Calculated properties

formula, system, functional, remark, result
a-In2O3, "O atom (bonded to 4 In at 2.10 to 2.29 Å), defect-free, quenched sample 4", LAK on r2SCAN geometries, such values missed their lab check; a learned potential made the glass, NQCC C_Q for ¹⁷O 2.22 MHz
"InGaZnO4 (amorphous, quench rate = 270 K/ps)", "O atom (bonded to 2 In, 1 Ga and 1 Zn at 1.87 to 2.32 Å), defect-free, quenched sample 2", LAK on r2SCAN geometries, such values missed their lab check; a learned potential made the glass, NQCC C_Q for ¹⁷O 2.42 MHz
a-In-Ga-O (cation ratio In:Ga = 1:5), "O atom (bonded to 3 Ga at 1.83 to 2.05 Å), defect-free, quenched sample 2", r²SCAN, such values missed their lab check; a learned potential made the glass, NQCC C_Q for ¹⁷O 5.67 MHz; asymmetry η_Q of the quadrupole coupling tensor 0.34
a-InGaZnO (In:Ga:Zn = 4:2:3), "O atom (bonded to 1 In, 2 Ga and 1 Zn; to 1 In and 2 Ga without the defect; 3.91 Å from the defect) at interstitial H (charge +1; as a hydroxyl; nearest metals Zn at 2.5 Å, Zn at 2.7 Å, Zn at 2.8 Å, In at 2.9 Å and Ga at 3.6 Å)", r²SCAN, such values missed their lab check; a learned potential made the glass, NQCC C_Q for ¹⁷O -4.67 MHz; asymmetry η_Q of the quadrupole coupling tensor 0.26
a-InGaZnO (In:Ga:Zn = 2:1:1), "O atom (bonded to 1 In, 1 Ga and 2 Zn; 2.47 Å from the defect) at an O vacancy (charge 0; the missing O was bonded to 1 In, 1 Ga and 1 Zn; nearest metals Ga at 1.5 Å, In at 1.7 Å, Zn at 2.0 Å, Ga at 3.1 Å and Zn at 3.5 Å)", r²SCAN, such values missed their lab check; a learned potential made the glass, NQCC C_Q for ¹⁷O -3.30 MHz; asymmetry η_Q of the quadrupole coupling tensor 0.40